Simulation summary

At the DFT-PBE level, the (110) surface of LiI in Fm-3m (8.5 Å film) shows an ionization potential (IP) of 6.00 eV. As measured, LiI (Fm-3m) has an ionisation energy of 7.3 eV (photoemission threshold). According to r2SCANh, a neutral Cd self-interstitial in wurtzite cadmium sulfide (calculated in a cell of 36 atoms) has a calculated widest DOS gap near the Fermi level EF of 1.185 eV and a calculated occupied-unoccupied gap of 1.002 eV. In experiments on undoped CdS (P63mc), the band gap is 2.4 eV (bulk). According to DFT-PBEsol, AlN₆Sc₅ in #10 (remark: doubtful: the gap is so narrow that the bands may be crossed or inverted) has a calculated bandgap of 0.03 eV. According to DFT-PBEsol, CN₂Ti₃ in #164 (remark: without LO-TO splitting) has an ω_max(Γ) of 661 cm^-1. According to DFT-PBEsol, a neutral vacant Zn site in zincblende zinc sulfide in #216 (calculated in a cell of 32 atoms) (remark: doubtful: the moment doesn't fit the electron count, so bands are partly filled on this k-mesh) has a calculated widest DOS gap near the Fermi level EF of 2.099 eV and a calculated occupied-unoccupied gap of 0.000 eV. Experiment gives undoped ZnS (sphalerite, F-43m) a band gap of 3.6 eV (at Γ). At the EAM (force field) level, CoNi₅Pt₂ in #71 shows a G_VRH of 67.44 GPa, a Young's modulus E in the Hill approximation of 182.2 GPa, an ω_max(Γ) of the simulation cell of 289.9 cm^-1, a PtNi₃–PtCo₃ mixing energy (Cmmm endmembers as reference) of 1.682 meV/atom, a Poisson's ratio νH in the Hill approximation of 0.351 and a longitudinal sound speed in the polycrystalline material of 4.690 km/s. At the r2SCAN+D3(BJ) level, a nanosheet of GaSbSe₂Te in #160 (thickness of 2 layers) (remark: doubtful: it includes the strain energy of another functional's geometry) shows a cleavage energy Ecl of 0.37 J m⁻². At the vdW-DF-C09 level, the (100) facet of Co₆Pd in #12 (film thickness 4.2 Å) shows a work function φ of 4.39 eV.